formula	space group	functional	net spin moment [μB per atom]
Cr3AgO8	C2/m	TASK	0.25
Fe2Pt5Zn	I4/mmm	optPBE-vdW	0.82